Computed values

At the r2SCAN+rVV10 level, NaTh₂Se₄S₂ (space group Immm) shows a solar absorptance of a flat surface of 62 %, a quasi-static Q_LSPR (−ε1/ε2) at 633 nm of 0.00 and a spectral reflectance at 633 nm of 37 %. According to r2SCAN meta-GGA, LaMgPt (space group P-62m) has a Fermi speed of 3.41 10⁵ m/s. At the r2SCAN meta-GGA level, indium triphosphide (InP₃) (space group R-3m) shows a theoretical density of 4.23 g/cm3, an E_coh of 3.28 eV/atom and an electronic DOS g(EF) of 0.11 per eV per atom. According to GGA-PBEsol, CsCl-type TiOs has a square-wire resistivity ρ (w = 8 nm, T = 300 K) of 23.9 μΩ·cm.